We ran HSE06 on β-CaSiO₃(001) surface (P1̄, triclinic) (O-terminated, with Ca and SiO beneath, from the bulk band edges) and found that its electron affinity χ is 0.64 eV.
When C₁₃H₁₄Cl₂N₂Pb(001) surface (P2₁/m, monoclinic) (terminated by 2 H, with 2 H and Cl beneath, from the bulk band edges) is calculated with r²SCAN+rVV10, the electron affinity χ is 2.41 eV.